{"formula": "elementary step H₂O* → OH* + H* on O-covered Mo(110) with 10.7 preadsorbed O atoms per nm²", "case": "1.12 nm² cell", "xc": "RPBE//rev-vdW-DF2", "remark": "the layer has a lower arrangement that the search missed; counts from the reactant's rearranged layer; any barrier to entering the layer is left out", "apparent activation energy relative to the gas-phase reactant [eV]": 0.67}
{"formula": "reaction NH3* → NH2* + H* on Ru(0001) precovered with 1.3 dmpd per nm²", "case": "1.59 nm² cell, dmpd: 2,4-dimethylpentadienyl", "xc": "optB88-vdW//rev-vdW-DF2", "remark": "the same calculation in rev-vdW-DF2 missed its lab check on clean surfaces' barriers; any barrier to entering the layer is left out", "apparent activation energy relative to the gas-phase reactant [eV]": 0.29}
{"formula": "reaction Ir(MeCp)(chd)* → Ir(cyclo[CH2CHCHCHCHCH])(MeCp)* + H* on Ir(111) precovered with 7.4 O per nm²", "case": "1.61 nm² cell, chd: 1,3-cyclohexadiene", "xc": "optB88-vdW//rev-vdW-DF2", "remark": "the same calculation in rev-vdW-DF2 missed its lab check on clean surfaces' barriers; any barrier to entering the layer is left out", "apparent activation energy relative to the gas-phase reactant [eV]": -0.92}
{"formula": "dissociation of adsorbed CH₃CH(CH₃)OH into adsorbed CH₃CH(CH₂)OH and H on PF₃-precovered Rh(111) (3.0 PF₃ per nm²)", "case": "1.01 nm² cell", "xc": "r2SCAN+rVV10//rev-vdW-DF2", "remark": "the same calculation in rev-vdW-DF2 missed its lab check on clean surfaces' barriers; any barrier to entering the layer is left out; the slab's lower magnetic state isn't used", "apparent activation energy relative to the gas-phase reactant [eV]": -0.46}
{"formula": "dissociation of adsorbed SiI₃N(CH₃)₂ into adsorbed N(CH₃)₂ and SiI₃ on the Si-terminated Mo₃Si(110) surface", "xc": "RPBE//rev-vdW-DF2", "apparent activation energy relative to the gas-phase reactant [eV]": 0.61}
{"formula": "reaction Ni(CH2CHCH2)(Cp)* → Ni(CH2CHCH)(Cp)* + H* on Al/Ni-terminated NiAl(110)", "xc": "RPBE//rev-vdW-DF2", "apparent activation energy relative to the gas-phase reactant [eV]": 1.57}
{"formula": "loss of one Cl atom from adsorbed SiCl₃CH₃ to the surface, forming SiCl₂CH₃* and Cl*, on Si-terminated TiSi₂ (C54) (111)", "xc": "RPBE//rev-vdW-DF2", "apparent activation energy relative to the gas-phase reactant [eV]": 1.26}
{"formula": "reaction MoH2Cp2* → MoHCp2* + H* on Si-terminated tetragonal MoSi2(112) precovered with 15.7 Si per nm²", "case": "1.65 nm² cell", "xc": "RPBE//rev-vdW-DF2", "remark": "the barrier may be far too high, as the path may not begin at the reactant's lowest pose; the search may have missed a lower arrangement of the layer; the layer is metastable", "apparent activation energy relative to the gas-phase reactant [eV]": 0.76}
{"formula": "reaction Al(iPr-amd)(C2H5)2* → Al(iPr-amd)(C2H5)* + C2H5* on Al-terminated θ-CuAl2(001)", "case": "iPr-amd: N,N'-diisopropylacetamidinate", "xc": "RPBE//rev-vdW-DF2", "apparent activation energy relative to the gas-phase reactant [eV]": 2.17}
{"formula": "the reaction Al(C2H5)3* → Al(C2H5)2* + C2H5* on Al-terminated RuAl(100) precovered with 15.8 O per nm²", "case": "1.07 nm² cell", "xc": "rev-vdW-DF2", "remark": "this method missed its lab check on clean surfaces' barriers; the surface itself rearranges; may include a further rebuilding of the surface", "apparent activation energy relative to the gas-phase reactant [eV]": -1.85}
{"formula": "reaction Al(CH3)2(Cp)* → Al(CH3)2* + (Cp)* on Al-terminated Al3Ti(110)", "xc": "RPBE//rev-vdW-DF2", "remark": "a reactant or product has no intact minimum", "apparent activation energy relative to the gas-phase reactant [eV]": 0.63}
{"formula": "RhF₆* → RhF₅* + F* on H-precovered Al/Rh-terminated RhAl(110) (11.9 H/nm²)", "case": "1.01 nm² cell", "xc": "r2SCAN+rVV10//rev-vdW-DF2", "remark": "the same calculation in rev-vdW-DF2 missed its lab check on clean surfaces' barriers; only an estimate, as no saddle converged; a reactant or product has no intact minimum", "apparent activation energy relative to the gas-phase reactant [eV]": -7.46}
{"formula": "C–H bond cleavage in adsorbed cyclopentadiene to give adsorbed Cp and H on N/Ti-terminated TiN(100)", "xc": "RPBE//rev-vdW-DF2", "apparent activation energy relative to the gas-phase reactant [eV]": 1.00}
{"formula": "the reaction AlH2(Cp)* → AlH(Cp)* + H* on Al-terminated γ-TiAl(110)", "xc": "optB88-vdW//rev-vdW-DF2", "remark": "the same calculation in rev-vdW-DF2 missed its lab check; the saddle has no imaginary mode on a rigid slab; the path may not begin at the reactant's pose", "apparent activation energy relative to the gas-phase reactant [eV]": -1.95}